{"formula": "elpasolite cesium sodium lanthanum bromide", "xc": "diffusion Monte Carlo on cohesion (with LDA's fixed nodes, against r²SCAN+rVV10)", "DMC correction to the cohesive energy [eV per atom]": 0.04}
{"formula": "KBrO3 (potassium bromate)", "sg": "R3m, No. 160", "xc": "diffusion Monte Carlo on cohesion (with LDA's fixed nodes, against r²SCAN+rVV10)", "DMC correction to the cohesive energy [eV per atom]": -0.22}
{"formula": "monoclinic diarsenic triselenide", "xc": "diffusion Monte Carlo on cohesion (with LDA's fixed nodes, against r²SCAN)", "DMC correction to the cohesive energy [eV per atom]": 0.00}
{"formula": "CsSb", "sg": "P212121", "xc": "diffusion Monte Carlo on cohesion (with LDA's fixed nodes, against r²SCAN+rVV10)", "DMC correction to the cohesive energy [eV per atom]": -0.12}
{"formula": "paratellurite (tellurium(IV) oxide)", "xc": "diffusion Monte Carlo on cohesion (with LDA's fixed nodes, against r²SCAN)", "DMC correction to the cohesive energy [eV per atom]": -0.18}
{"formula": "Ca2Si (dicalcium silicide)", "sg": "Fm-3m, No. 225", "xc": "diffusion Monte Carlo on cohesion (with LDA's fixed nodes, against r²SCAN+rVV10)", "DMC correction to the cohesive energy [eV per atom]": -0.38}
{"formula": "MgBe4CN2", "sg": "R-3m, No. 166", "xc": "diffusion Monte Carlo on cohesion (with LDA's fixed nodes, against r²SCAN)", "DMC correction to the cohesive energy [eV per atom]": -0.26}
{"formula": "O3-NaScO2", "sg": "R-3m", "xc": "diffusion Monte Carlo on cohesion (with LDA's fixed nodes, against r²SCAN)", "DMC correction to the cohesive energy [eV per atom]": -0.07}
{"formula": "As2Se2S", "sg": "R-3m, No. 166", "xc": "diffusion Monte Carlo on cohesion (with LDA's fixed nodes, against r²SCAN+rVV10)", "DMC correction to the cohesive energy [eV per atom]": -0.29}
{"formula": "NaSbSe2", "sg": "P4_12_12, No. 92", "xc": "diffusion Monte Carlo on cohesion (with LDA's fixed nodes, against r²SCAN+rVV10)", "DMC correction to the cohesive energy [eV per atom]": -0.16}
{"formula": "NaSc2O2N", "sg": "P-3m1, No. 164", "xc": "diffusion Monte Carlo on cohesion (with LDA's fixed nodes, against r²SCAN)", "DMC correction to the cohesive energy [eV per atom]": -0.03}
{"formula": "BaSe (barium monoselenide)", "sg": "P6_3/mmc, No. 194", "xc": "diffusion Monte Carlo on cohesion (with LDA's fixed nodes, against r²SCAN+rVV10)", "DMC correction to the cohesive energy [eV per atom]": -0.20}
{"formula": "orthorhombic perovskite yttrium orthoscandate", "xc": "diffusion Monte Carlo on cohesion (with LDA's fixed nodes, against r²SCAN)", "DMC correction to the cohesive energy [eV per atom]": -0.07}
{"formula": "Ca2Mg2As2O", "sg": "I4/mmm, No. 139", "xc": "diffusion Monte Carlo on cohesion (with LDA's fixed nodes, against r²SCAN+rVV10)", "DMC correction to the cohesive energy [eV per atom]": -0.36}